DFT results

1. intermetallic Y₂Ru (Pnma, no. 62): r²SCAN formation energy from the elements -0.28 eV atom⁻¹
2. Y4GaTe3 (Cmmm), (201) surface: r²SCAN surface energy σ 0.56 J/m2